First-principles data

Formula  System  Functional  Remark  ΔE_B(Ga 1s, initial state) with respect to the pristine-film Ga average [eV]  Initial-state Ga 1s core-level shift (CLS) from the same atom's binding energy in the pristine structure [eV]
amorphous In-Ga-Zn-O (In:Ga:Zn = 1:3:2)  Ga atom (bonded to 4 O; 2.88 Å from the defect) at an O vacancy with one H 2.5 Å away (charge -1; as H on metal; the missing O was bonded to 2 In, 1 Ga and 1 Zn; the metals nearest to the vacant site are In at 1.8 Å, In at 1.9 Å, Ga at 2.3 Å, Zn at 2.5 Å and Zn at 3.7 Å)  r2SCAN  not checked against measurements; a learned potential made the glass; metals trap two of the electrons, and in HSE06 such forms are almost never as stable as charge +1; without the cell's charged background, about 0.2 eV higher per unit of positive charge; with the core hole its sign may differ  0.01  0.09
amorphous In-Ga-Zn-O (In:Ga:Zn = 3:2:1)  Ga atom (bonded to 4 O; 3.49 Å from the defect) at an O vacancy (charge +2; the missing O was bonded to 1 In, 1 Ga and 1 Zn; nearest metals Ga at 2.2 Å, In at 2.5 Å, Zn at 2.6 Å, In at 3.1 Å and Ga at 3.5 Å)  r2SCAN  not checked against measurements; a learned potential made the glass; without the cell's charged background, about 0.2 eV higher per unit of positive charge; with the core hole its sign may differ  0.53  0.28
amorphous Ga-Zn oxide (Ga:Zn = 5:1)  Ga atom (bonded to 5 O; 3.04 Å from the defect) at an O vacancy holding two H (charge +2; as one H on metal and a hydroxyl; the missing O was bonded to 3 Ga; nearest metals Ga at 1.6 Å, Ga at 2.6 Å, Ga at 3.0 Å, Ga at 3.3 Å and Ga at 3.3 Å)  r2SCAN  not checked against measurements; a learned potential made the glass; without the cell's charged background, about 0.2 eV higher per unit of positive charge; with the core hole its sign may differ  -0.07  0.08
amorphous Ga-Zn oxide (Ga:Zn = 2:1)  Ga atom (bonded to 4 O; 3.56 Å from the defect) at an O vacancy holding one H (charge +1; as H on metal; the missing O was bonded to 2 Ga and 1 Zn; nearest metals Ga at 1.6 Å, Zn at 2.4 Å, Ga at 2.4 Å, Ga at 3.1 Å and Ga at 3.1 Å)  r2SCAN  not checked against measurements; a learned potential made the glass; without the cell's charged background, about 0.2 eV higher per unit of positive charge; with the core hole its sign may differ  0.36  0.04
amorphous In-Ga-Zn oxide (In:Ga:Zn = 2:3:1)  Ga atom (with a share of the trapped electrons; neighbours O at 1.90, 1.93 and 1.95 Å; nearest metal In at 2.60 Å; 1.97 Å from the defect) at an O vacancy holding one H (charge -1; as H on metal; the missing O was bonded to 1 In, 2 Ga and 1 Zn; nearest metals In at 1.6 Å, Ga at 2.0 Å, Ga at 2.1 Å, Zn at 2.7 Å and Ga at 3.5 Å)  r2SCAN  not checked against measurements; a learned potential made the glass; it may ionize in a larger cell; metals trap two of the electrons, and in HSE06 such forms are almost never as stable as charge +1; without the cell's charged background, about 0.2 eV higher per unit of positive charge; with the core hole its sign may differ  -0.34  -0.26
amorphous InGaZnO4  Ga atom (with a share of the trapped electrons; neighbours O at 1.88, 1.95 and 2.03 Å; nearest metal Zn at 2.51 Å; 1.62 Å from the defect) at an O vacancy with one H 2.1 Å away (charge -1; as H on metal; the missing O was bonded to 1 Ga and 2 Zn; the metals nearest to the vacant site are Zn at 1.4 Å, Ga at 1.6 Å, Zn at 2.8 Å, Zn at 3.4 Å and Zn at 3.6 Å)  r2SCAN  not checked against measurements; a learned potential made the glass; metals trap two of the electrons, and in HSE06 such forms are almost never as stable as charge +1; without the cell's charged background, about 0.2 eV higher per unit of positive charge; with the core hole its sign may differ  -0.28  -0.13
a-Ga-Zn-O (cation ratio Ga:Zn = 1:1)  Ga atom (bonded to 4 O; 2.71 Å from the defect) at interstitial H (charge +1; as a hydroxyl; nearest metals Zn at 2.4 Å, Zn at 2.4 Å, Zn at 2.6 Å, Ga at 2.7 Å and Zn at 2.7 Å)  r2SCAN  not checked against measurements; a learned potential made the glass; includes a lasting rearrangement of the glass; without the cell's charged background, about 0.2 eV higher per unit of positive charge; with the core hole its sign may differ  0.14  0.08
amorphous In-Ga-Zn oxide (In:Ga:Zn = 1:4:1)  Ga atom (bonded to 4 O; 3.08 Å from the defect) at an O vacancy holding one H (charge +1; as H on metal; the missing O was bonded to 1 In and 2 Ga; nearest metals Ga at 2.0 Å, In at 2.1 Å, Ga at 2.2 Å, Ga at 3.1 Å and In at 3.6 Å)  r2SCAN  not checked against measurements; a learned potential made the glass; without the cell's charged background, about 0.2 eV higher per unit of positive charge; with the core hole its sign may differ  -0.31  -0.16
amorphous Ga2O3  Ga atom (bonded to 4 O; to 5 O without the defect; 2.06 Å from the defect) at an O vacancy (charge 0; the missing O was bonded to 4 Ga; nearest metals Ga at 2.0 Å, Ga at 2.1 Å, Ga at 2.3 Å, Ga at 2.3 Å and Ga at 3.1 Å)  r2SCAN  not checked against measurements; a learned potential made the glass; with the core hole its sign may differ  0.08  0.47
a-In-Ga-O (cation ratio In:Ga = 1:5)  Ga atom (bonded to 5 O; 3.10 Å from the defect) at interstitial H (charge -1; as H on metal; nearest metals Ga at 1.5 Å, Ga at 2.7 Å, Ga at 2.8 Å, Ga at 2.9 Å and Ga at 3.1 Å)  r2SCAN  not checked against measurements; a learned potential made the glass; usually not the lowest form at this charge; without the cell's charged background, about 0.2 eV higher per unit of positive charge; with the core hole its sign may differ  0.50  -0.28
a-In-Ga-O (cation ratio In:Ga = 1:2)  Ga atom (neighbours O at 1.81, 1.89 and 1.92 Å; H at 1.54 Å; nearest metal Ga at 2.93 Å; 1.54 Å from the defect) at an O vacancy with two H 3.5 and 4.1 Å away (charge 0; as two H on metals; the missing O was bonded to 1 In and 2 Ga; the metals nearest to the vacant site are Ga at 2.0 Å, In at 2.0 Å, Ga at 2.3 Å, In at 3.0 Å and In at 3.5 Å)  r2SCAN  not checked against measurements; a learned potential made the glass; with the core hole its sign may differ  0.00  -0.20
amorphous In-Ga-Zn-O (In:Ga:Zn = 3:1:1)  Ga atom (bonded to 5 O; 3.18 Å from the defect) at an O vacancy holding one H (charge +1; as H on metal; the missing O was bonded to 3 In and 1 Zn; nearest metals In at 2.1 Å, In at 2.2 Å, Zn at 2.2 Å, In at 2.4 Å and Ga at 2.9 Å)  r2SCAN  not checked against measurements; a learned potential made the glass; without the cell's charged background, about 0.2 eV higher per unit of positive charge; with the core hole its sign may differ  0.13  -0.02
amorphous In-Ga oxide (In:Ga = 2:1)  Ga atom (bonded to 5 O; 3.38 Å from the defect) at an O vacancy holding one H (charge +1; as H on metal; the missing O was bonded to 2 In and 2 Ga; nearest metals Ga at 1.8 Å, In at 2.2 Å, Ga at 2.3 Å, In at 2.4 Å and Ga at 3.4 Å)  r2SCAN  not checked against measurements; a learned potential made the glass; the structure isn't a minimum in HSE06; without the cell's charged background, about 0.2 eV higher per unit of positive charge; with the core hole its sign may differ  0.11  0.06
amorphous In-Ga-Zn-O (In:Ga:Zn = 1:2:1)  Ga atom (bonded to 5 O; 3.15 Å from the defect) at an O vacancy with one H 2.4 Å away (charge -1; as H on metal; the missing O was bonded to 3 Ga; the metals nearest to the vacant site are Ga at 1.4 Å, Zn at 2.0 Å, Ga at 2.3 Å, Zn at 3.0 Å and Ga at 3.2 Å)  r2SCAN  not checked against measurements; a learned potential made the glass; metals trap two of the electrons, and in HSE06 such forms are almost never as stable as charge +1; without the cell's charged background, about 0.2 eV higher per unit of positive charge; with the core hole its sign may differ  -0.30  -0.10
amorphous In-Ga-Zn-O (In:Ga:Zn = 2:1:2)  Ga atom (bonded to 5 O; 2.54 Å from the defect) at interstitial H (charge +1; as a hydroxyl; nearest metals Zn at 2.5 Å, Ga at 2.5 Å, Zn at 2.5 Å, In at 2.7 Å and In at 2.7 Å)  r2SCAN  not checked against measurements; a learned potential made the glass; includes a lasting rearrangement of the glass; without the cell's charged background, about 0.2 eV higher per unit of positive charge; with the core hole its sign may differ  -0.19  0.16
amorphous Ga-Zn oxide (Ga:Zn = 1:2)  Ga atom (bonded to 5 O; to 4 O without the defect; 3.44 Å from the defect) at interstitial H (charge -1; as a hydroxyl; nearest metals Zn at 2.4 Å, Zn at 2.5 Å, Zn at 2.6 Å, Zn at 2.6 Å and Ga at 3.2 Å)  r2SCAN  not checked against measurements; a learned potential made the glass; metals trap two of the electrons, and in HSE06 such forms are almost never as stable as charge +1; includes a lasting rearrangement of the glass; without the cell's charged background, about 0.2 eV higher per unit of positive charge; with the core hole its sign may differ  -0.40  -0.21